* Al₂In₂N₂PAs in No. 1: DFT-LDA excess enthalpy over a mechanical mixture of I-4 In₄N₂PAs and I-4 Al₄N₂PAs -15.22 meV per atom